Calculated properties

At the MACE-MPA-0+D3(BJ) (machine-learned potential) level, InAl2As2Sb (No. 8) shows a lowest optical phonon frequency at Γ (imaginary shown as negative) of 58.20 cm⁻¹.

At the DFT-LDA level, CsCl-type MgPd (Pm-3m) (+3% uniaxial strain along [001]) shows a lowest optical phonon frequency at Γ (imaginary shown as negative) of 254.4 cm⁻¹.

At the revPBE level, Au2AlSn (No. 187) (uniaxial strain ε = -2.25% along [0001]) shows a lowest optical phonon frequency at Γ (imaginary shown as negative) of 45.84 cm⁻¹.

At the PET-OMat-S+D3(BJ) (machine-learned potential) level, SiSe2 (silicon diselenide) (No. 152) shows a lowest optical phonon frequency at Γ (imaginary shown as negative) of 40.20 cm⁻¹.

According to MEAM (force field), NiTi martensite (remark: doubtful: it relaxed to a cell whose proportions differ from the given one's by over 8%) has a lowest optical phonon frequency at Γ (imaginary shown as negative) of 194.8 cm⁻¹.

At the PET-OMat-S (machine-learned potential) level, GePbCSn (No. 156) shows a lowest optical phonon frequency at Γ (imaginary shown as negative) of 36.59 cm⁻¹.

According to DFT (PBEsol), GeZrO4 (No. 7) has a lowest optical phonon frequency at Γ (imaginary shown as negative) of 107.7 cm⁻¹, a mean clamped-ion dielectric constant of 4.964 and a mean long-wavelength refractive index of 2.228.

At the DFT (PBE) level, calcite-type cobalt(II) carbonate shows a lowest optical phonon frequency at Γ (imaginary shown as negative) of 161.4 cm⁻¹.

According to PBE+D3(BJ), ordered GaTe0.5Se0.5 (No. 187) (at p = 2 GPa) has a lowest optical phonon frequency at Γ (imaginary shown as negative) of 30.71 cm⁻¹.

At the PET-OMat-S (machine-learned potential) level, Fe7Ni (No. 12) shows a lowest optical phonon frequency at Γ (imaginary shown as negative) of 89.58 cm⁻¹.

According to DFT (PBEsol), K2Na2OCl2 (No. 139) has a lowest optical phonon frequency at Γ (imaginary shown as negative) of -55.44 cm⁻¹.

According to MACE-MPA-0+D3(BJ) (machine-learned potential), AgCuAl2Se4 (No. 82) has a lowest optical phonon frequency at Γ (imaginary shown as negative) of 32.98 cm⁻¹.

At the DFT (PBEsol) level, ordered In0.5Al0.5N (No. 187) shows a lowest optical phonon frequency at Γ (imaginary shown as negative) of -325.9 cm⁻¹.

According to PET-OMAD-S (machine-learned potential), PbCdSTe (No. 59) has a lowest optical phonon frequency at Γ (imaginary shown as negative) of 34.29 cm⁻¹.

At the PET-OMAD-S (machine-learned potential) level, CaHCl (calcium hydride chloride) (No. 194) shows a lowest optical phonon frequency at Γ (imaginary shown as negative) of 145.0 cm⁻¹.

At the DFT (PBE) level, ordered Sc0.8In0.2N (No. 12) shows a lowest optical phonon frequency at Γ (imaginary shown as negative) of 123.2 cm⁻¹, a mean clamped-ion dielectric constant of 9.875 and a mean long-wavelength refractive index of 3.143.

According to vdW-DF2, PdCd3 (No. 221) (uniaxial strain ε = +3% along [001]) has a lowest optical phonon frequency at Γ (imaginary shown as negative) of 47.72 cm⁻¹.

According to SevenNet-0 (machine-learned potential), TiRuO4 (P-421m) (+0.5% uniaxial strain along [001]) has a lowest optical phonon frequency at Γ (imaginary shown as negative) of 102.5 cm⁻¹.

At the GFN1-xTB (tight binding) level, VN (vanadium mononitride) (No. 194) (biaxially strained by +1% in the (0001) plane) shows a lowest optical phonon frequency at Γ (imaginary shown as negative) of 185.7 cm⁻¹.

At the DFT (PBEsol) level, a sheet of TaO2 shows a lowest optical phonon frequency at Γ (imaginary shown as negative) of 341.6 cm⁻¹.

At the DFT (PBEsol) level, ordered SnHf0.5Zr0.5O3 (No. 225) shows a lowest optical phonon frequency at Γ (imaginary shown as negative) of -200.9 cm⁻¹.

According to PET-OMAD-S+D3(BJ) (machine-learned potential), ordered In0.75Ga0.25Se0.75S0.25 (No. 156) (biaxially strained by -1.6% in the (0001) plane) has a lowest optical phonon frequency at Γ (imaginary shown as negative) of 20.23 cm⁻¹.

At the SevenNet-0 (machine-learned potential) level, AuPb2Ge2 (No. 41) shows a lowest optical phonon frequency at Γ (imaginary shown as negative) of 24.11 cm⁻¹.

At the DFT-LDA level, Os (osmium) (No. 194) (biaxially strained by +3% in the (11-20) plane) shows a lowest optical phonon frequency at Γ (imaginary shown as negative) of 149.8 cm⁻¹.

At the PBE+D3(BJ) level, Cu4NH (No. 215) shows a lowest optical phonon frequency at Γ (imaginary shown as negative) of 64.93 cm⁻¹.

According to GFN1-xTB (tight binding), ordered Ga0.4Al0.6P0.4As0.6 (No. 160) has a lowest optical phonon frequency at Γ (imaginary shown as negative) of 39.20 cm⁻¹.

At the DFT (PBE) level, SiZrO4 (No. 119) (-3.6% (001) biaxial strain, out-of-plane dimension fixed) shows a lowest optical phonon frequency at Γ (imaginary shown as negative) of 161.7 cm⁻¹.

According to PET-OMat-S (machine-learned potential), gray antimony (Sb) (uniaxial strain ε = -0.75% along [0001]) has a lowest optical phonon frequency at Γ (imaginary shown as negative) of 113.3 cm⁻¹.

According to PET-OMat-S (machine-learned potential), W5Mo2N7 (No. 187) has a lowest optical phonon frequency at Γ (imaginary shown as negative) of 36.81 cm⁻¹.

At the DFT (PBEsol) level, B3P2As (P3m1) shows a lowest optical phonon frequency at Γ (imaginary shown as negative) of 153.5 cm⁻¹, a mean clamped-ion dielectric constant of 9.529, a mean long-wavelength refractive index of 3.087 and a n_e − n_o of 0.015.

At the GFN1-xTB (tight binding) level, ordered GaP0.25As0.75 (No. 38) (biaxially strained by +3% in the (001) plane) shows a lowest optical phonon frequency at Γ (imaginary shown as negative) of 52.10 cm⁻¹.

According to MACE-MPA-0 (machine-learned potential), ordered In0.8Al0.2As (No. 160) has a lowest optical phonon frequency at Γ (imaginary shown as negative) of 30.79 cm⁻¹.